YSeF (P4/nmm, #129), V_Y^{0}, cell size N_atoms = 24
functional: DD-RSH-CAM
calculated highest occupied to lowest unoccupied eigenvalue gap: 0.000 eV